Calculated properties

compound & symmetry & case & method & result & observed \\
\hline
BaAlBO3F2 & P63/m & at 12 GPa & LMBJ & electron effective mass m* 1.11 m0 & - \\
trigonal TiIn2Cl6 & P-3m1, #164 & - & DD-RSH-CAM & theoretical VBM–CBM gap 2.8 eV & - \\
tetragonal Pt3Cr & I4/mmm, #139 & (110)-layered antiferromagnetic order & PBEsol & density 18.36 g cm⁻³; mean nearest-neighbour distance 2.714 Å & - \\
LiTaO3 & R-3c & +4.5% shear strain between [0001] and [1-100] & HSE06 & theoretical VBM–CBM gap 4.7 eV & unstrained LiTaO3 (R3c): band gap 4.7 eV \\